First-principles data

compound; symmetry; method; remark; electronic density of states near the Fermi level (within about 0.4 eV) [states/eV per atom]
tetragonal CuGa5; I4/mcm, #140; LAK; doubtful; 0.301